{"formula": "cubic tungsten", "sg": "Im3̄m, no. 229", "case": "Cl atom adsorption on the (110) surface, unreconstructed, with the step along [1-11], on the vicinal (5 4 -1) surface with terraces 11.6 Å wide, one Cl per 8.2 Å of step, with Cl in the terrace's middle, bonded to 2 W of the terrace", "xc": "PBEsol", "remark": "not checked against measurements; on a coarse k-mesh; may be a saddle", "site energy referenced to the most favourable position at the centre of the terrace [eV]": 0.20}